First-principles data

La4AuGa [P21/m] | r2SCAN | free-carrier plasma frequency 2.19 eV | rms Fermi velocity ⟨v_F²⟩^(1/2) 2.41 ×10⁵ m/s | bulk resistivity × electron mean free path 26.6 ×10⁻¹⁶ Ω m² | smallest principal plasma frequency 1.84 eV | ħω_p (max) 2.38 eV | ρ0λ along the best axis 22.7 ×10⁻¹⁶ Ω m²
PaFeSi [Cmcm] | r2SCAN | free-carrier plasma frequency 3.49 eV | rms Fermi velocity ⟨v_F²⟩^(1/2) 3.49 ×10⁵ m/s | bulk resistivity × electron mean free path 14.8 ×10⁻¹⁶ Ω m² | smallest principal plasma frequency 3.09 eV | ħω_p (max) 3.68 eV | ρ0λ along the best axis 11.9 ×10⁻¹⁶ Ω m²
CaNi2Si [P63/mmc] | r2SCAN | free-carrier plasma frequency 5.50 eV | rms Fermi velocity ⟨v_F²⟩^(1/2) 6.00 ×10⁵ m/s | bulk resistivity × electron mean free path 10.2 ×10⁻¹⁶ Ω m² | smallest principal plasma frequency 2.60 eV | ħω_p (max) 6.49 eV | ρ0λ along the best axis 7.50 ×10⁻¹⁶ Ω m²
Y6C3Se2 [C2/m] | r2SCAN | free-carrier plasma frequency 2.12 eV | rms Fermi velocity ⟨v_F²⟩^(1/2) 3.21 ×10⁵ m/s | bulk resistivity × electron mean free path 39.2 ×10⁻¹⁶ Ω m² | smallest principal plasma frequency 1.84 eV | ħω_p (max) 2.40 eV | ρ0λ along the best axis 31.3 ×10⁻¹⁶ Ω m²